the third intermediate in the aqueous cleavage of the Si-N bond of Si(NHSiH3)3-NH2 (a cluster model of silicon nitride) by HO2⁻ (keeping its O-O bond), 3 further explicit waters, etchant at 1 mol/L, associative path; at this point: adduct
functional: B3LYP-D4/C-PCM
distance between the central Si and the leaving N: 2.052 angstrom

corundum (Al2O3), Ga(Al)–C(O) pair, charge -1, C1 symmetry, local vibrational mode: the only one
functional: r2SCAN meta-GGA
remark: its lab check passed, but had no case like this
harmonic isotope shift ν(¹³C) − ν(¹²C) for substitution of the defect C atom: -31.0 cm-1

hydrogen interstitial (H_i) in amorphous In-Zn oxide with In:Zn = 2:1, realization no. 5 of the 168-atom cell
functional: HSE06 + transition-state theory with r2SCAN prefactors
remark: a learned potential made the glass; the activation energy is too high, to judge by measurements
base-10 logarithm of the defect diffusivity in cm²/s at 100 °C in the +1 charge state: -19.4
base-10 logarithm of the defect diffusivity in cm²/s at 200 °C in the +1 charge state: -15.5
base-10 logarithm of the defect diffusivity in cm²/s at 300 °C in the +1 charge state: -13.0
base-10 logarithm of the defect diffusivity in cm²/s at 400 °C in the +1 charge state: -11.2

the gas-phase reaction BiBr → Bi + Br
functional: ωB97M-V//PBE0-D3(BJ)
remark: not checked against measurements; spin-orbit coupling is treated only roughly
ΔH_diss(298 K) of the bond: 244.4 kJ/mol
reaction Gibbs free energy at 298 K and 1 bar: 216 kJ/mol
reaction Gibbs free energy at 500 K and 1 bar: 196 kJ/mol
reaction Gibbs free energy at 700 K and 1 bar: 176 kJ/mol

gas-phase dissociative electron attachment e⁻ + In(hmds) → In⁻ + hmds, hmds: bis(trimethylsilyl)amido
functional: B2GP-PLYP-D3(BJ)//ωB97X-D3(BJ)
remark: not checked against measurements; an atom's spin-orbit lowering may be too small
E_th (thermochemical, 0 K): 3.50 eV

O atom loss from gaseous CO2 to form CO
functional: B2GP-PLYP-D3(BJ)//ωB97X-D3(BJ)
remark: not checked against measurements
0 K bond dissociation energy: 5.48 eV

a-SiO2 (4.1 Si-CH3/nm²), O atom (in a molecule with no bond to the surface; bonded to C) of intact adsorbed CF3COOH, surface concentration Γ = 0.69 nm⁻²
functional: PBEsol ΔSCF on r2SCAN+rVV10 geometries
remark: not checked against measurements; one small patch, and a learned potential made the glass
O 1s core-level shift with respect to C-bound O in gaseous CF3COOH: -1.77 eV

titanium silicide (TiSi2) (space group Cmcm), Al(Si) center, Si (4c), 1NN: Si, 2.38 Å
functional: PBEsol + defect scattering theory
remark: not checked against measurements
average residual resistivity per at.% over crystal directions, dilute limit: 4.94 μΩ cm per at.%

amorphous In-Ga mixed oxide with a molar In-to-Ga ratio of 1:2, In atom (bonded to 5 O; 3.16 Å from the defect) at an O vacancy holding one H (charge +1; as H on metal; the missing O was bonded to 1 In and 2 Ga; nearest metals Ga at 1.9 Å, Ga at 2.0 Å, In at 2.3 Å, In at 3.3 Å and Ga at 3.5 Å)
functional: HSE06 on r2SCAN geometries
remark: such values missed their lab check, which had only other elements; a learned potential made the glass
C_Q (e²qQ/h) of ¹¹⁵In: -211 MHz

AsI⁺ + O + 2e⁻ channel in electron ionization of gaseous AsOI
functional: PBE0-D3(BJ)//ωB97X-D3(BJ)
remark: not checked against measurements
E_th (thermochemical, 0 K): 13.26 eV

hafnium zirconium oxide (HfZrO4) (space group Pc), V(O)–N(O) pair, alloy with ordered site occupancies, energetically preferred defect structure taken separately for each charge
functional: HSE06 hybrid DFT
remark: not checked against measurements
ΔE^f (q = +1, E_F = E_v, hydrostatic, ΔV/V_0 = -1.5%): 28 meV
ΔE^f (q = +1, E_F = E_v, hydrostatic, ΔV/V_0 = +1.5%): -28 meV
ΔE_form (-2% biaxial strain, (001) plane, q = +1, E_F at VBM): -74 meV
ΔE_form (+2% biaxial strain, (001) plane, q = +1, E_F at VBM): 53 meV
change in defect formation energy at -1% strain under uniaxial stress along [100], charge state +1, Fermi level at the VBM: -11 meV
change in defect formation energy at +1% strain under uniaxial stress along [100], charge state +1, Fermi level at the VBM: 10 meV

W substituting for Ru at the Σ5 (310)[001] symmetric tilt grain boundary in CsCl-type RuAl, substituting on the most open Ru site, one solute atom per 0.84 nm²
functional: r2SCAN meta-GGA
remark: not checked against measurements
segregation energy from substitutional solution in the RuAl bulk (negative when the solute is bound): -1.18 eV

gaseous SiBr3CH3, 10 Pa in N2 carrier gas at 100 Pa
functional: unimolecular rate theory on ωB97M-V//PBE0-D3(BJ)
remark: this method missed its lab check on main-group rates
decadic logarithm of the overall unimolecular decomposition rate by single-step reactions, in s⁻¹, at 100 °C: -32.6
decadic logarithm of the overall unimolecular decomposition rate by single-step reactions, in s⁻¹, at 200 °C: -22.7
decadic logarithm of the overall unimolecular decomposition rate by single-step reactions, in s⁻¹, at 300 °C: -16.0
decadic logarithm of the overall unimolecular decomposition rate by single-step reactions, in s⁻¹, at 400 °C: -11.0
onset temperature of one-step unimolecular decomposition, criterion k_tot = 0.01 s⁻¹: 725 °C

OH-terminated amorphous HfO2 (6.7 OH nm⁻²), reaction EtI → I* + C2H5* (EtI = iodoethane), A = 1.19 nm², P = 10 Pa
functional: transition-state theory on HSE06-D3(BJ)//r2SCAN+rVV10
remark: r2SCAN+rVV10 missed its lab check on sticking probabilities; one patch of a glass that a learned potential made; with estimated vibrations
Arrhenius activation energy of the reaction from the adsorbed state at 250 °C: 1.27 eV
log10 of the first-order rate constant for reaction of the adsorbed species, in s⁻¹, at 250 °C: 0.6
log10 of the reverse rate constant in s⁻¹ at 250 °C: -5.0
log10(forward TOF / s⁻¹) at 250 °C, without the back reaction: -2.5

GaN, Tc substitutional on Ga, net spin 2 μB at charge +2 and 1 μB at charge +1
functional: HISS
remark: such barriers missed their lab check, and real ones can be far lower
Marcus barrier for electron capture in charge state +2: 1.33 eV
classical barrier to hole trapping by the defect in charge state +1, from configuration-coordinate curves: 0.53 eV
ΔE_b for h⁺ capture (Marcus), initial charge state +1: 0.49 eV

dissociation of adsorbed SiH(CH3)2 into adsorbed Si(CH3)2 and H on Cu(111)
functional: rev-vdW-DF2
remark: this method missed its lab check
barrier height from the adsorbed reactant to the transition state: 0.34 eV

Al3Sc intermetallic (space group Pm-3m), N(i) center, most favorable position, N surrounded by 4 Al and 2 Sc atoms
functional: r2SCAN meta-GGA
shortest N-Al interatomic distance: 2.01 angstrom
shortest N-Sc interatomic distance: 2.17 angstrom
separation of the nitrogen atom from the closest ideal N-neighboring aluminum lattice site: 2.04 angstrom

dissociative ionization of gaseous AlCl2(NSi2H6) by electron impact to give AlCl2, rearranged NSi2H6⁺ and 2 outgoing electrons
functional: CCSD(T)//ωB97X-D3(BJ)
remark: not checked against measurements
E_th (thermochemical, 0 K): 10.65 eV

GaH3(CO)(g) dissociating to GaH3(g) and CO(g)
functional: B2GP-PLYP-D3(BJ)//ωB97X-D3(BJ)
remark: not checked against measurements
0 K bond dissociation energy: 0.32 eV

an intermediate of the gas-phase ligand exchange ScCp2Cl + BH3 → ScHCp2 + BH2Cl, singlet, with both the old and the new bonds
functional: ωB97M-V//ωB97X-D3(BJ)
remark: not checked against measurements
H(298 K) − ΣH(free reactants, 298 K): -108.9 kJ/mol

Se on S's site in free-standing monolayer 2H-WS2
functional: rev-vdW-DF2
most stable charge state for E_F at midgap: 0.00 e

SiGe cluster model Ge(SiH3)2F-H undergoing Ge-H oxidation by H2O2 in water, stepwise oxidation mechanism, 3 additional explicit waters, etchant concentration 1 mol/L
functional: ωB97M-V/SMD//B3LYP-D4
remark: this method missed its lab check
complexation free energy at 25 °C (reactant complex minus separated reactants): 21.2 kJ/mol
ΔG‡(TS1) relative to separated reactants (Ge–O formation + 2 H transfers, 25 °C): 68.9 kJ/mol
ΔG_IM relative to the sum of the isolated reactants (adduct intermediate, T = 25 °C): 65.3 kJ/mol
ΔG(separated reactants → product complex) at 25 °C: -355.6 kJ/mol

gaseous GaMe(NMe2), name: (dimethylamido)(methyl)gallium
functional: binary-encounter-Bethe (BEB) theory on Hartree-Fock orbitals with an ωB97M-V threshold
remark: not checked against measurements
peak electron-impact total ionization cross section (TICS): 14.0 Å²
peak position of the electron-impact ionization cross section: 74 eV

amorphous 3:1:2 indium-gallium-zinc oxide, O atom (bonded to 1 In and 3 Zn at 2.00 to 2.10 Å), melt-quench model no. 3, without defects
functional: LAK on r2SCAN geometries
remark: such values missed their lab check; a learned potential made the glass
C_Q(¹⁷O): -2.46 MHz